Simulation summary

Formula & Space group & System & Functional & Remark & Result \\
\hline
Pb$_3$HgTe$_4$ & P$\bar{4}$3m & - & LDA & - & average volume per atom 42.9 Å^3/atom \\
Ir2Te & P63/mmc & - & SevenNet-l3i5 (machine-learned potential) & without LO-TO splitting & highest optical phonon frequency at Γ 178 cm-1 \\
Al$_3$BP$_4$ & Amm2 & - & HSE06 & - & computed E$_g$ 1.66 eV \\
CsAuO & I4/mmm & - & HSE06 & - & computed lowest direct band-gap energy E$_{dir}$ 2.481 eV; Hill shear modulus 9.32 GPa; Young's modulus (Voigt–Reuss–Hill average) 24.76 GPa; stiffness matrix element C11 41.85 GPa; stiffness matrix element C12 16.21 GPa; stiffness matrix element C13 14.75 GPa \\
Ti$_9$Mn$_3$CN$_2$ & P$\bar{3}$m1 & - & HSE06 & - & ΔH$_f$ -0.71 eV/atom \\
NbAgSi2 & P4/nmm & - & PET-OMat-S (machine-learned potential) & - & average volume per atom 15.9 Å^3/atom \\
ordered In$_{0.875}$Ga$_{0.125}$P$_{0.25}$As$_{0.75}$ & Pmm2 & - & r²SCAN & - & ΔH$_f$ -0.39 eV/atom \\
ordered Ga$_{0.25}$Al$_{0.75}$As$_{0.5}$P$_{0.5}$ & Pm & under uniaxial strain of -1.5% in the [010] direction & r²SCAN & - & average volume per atom 21.4 Å^3/atom \\